Simulation summary

We ran WC on half-Heusler TiCoSb (space group F-43m) and found that its average volume per atom is 17 A^3/atom.
We ran PW91 on zinc-blende GaP (space group F-43m) (at 1 GPa) and found that its electron band mass is 0.31 m_e. Measurements on GaP (zincblende, F-43m) at ambient pressure find an electron mass of 0.35 m_e (X minimum).
When β-Sn (space group I41/amd) (+2.4% biaxial strain in the (001) plane) is calculated with PET-OMAD-S (machine-learned potential), the lowest optical-branch frequency at the BZ center (negative for an imaginary mode) is 37.45 cm^-1.
We ran PBEsol on BLiO4Si (space group I-4) and found that its lowest optical-branch frequency at the BZ center (negative for an imaginary mode) is 259.7 cm^-1, its average κ_L at 300 K is 25.27 W/(m·K), its phonon thermal conductivity perpendicular to the c-axis at 300 K is 25.92 W/(m·K), its lattice thermal conductivity parallel to c (300 K) is 23.97 W/(m·K) and its isotopically pure lattice thermal conductivity κ_pure at 300 K, averaged over x, y and z is 25.77 W/(m·K).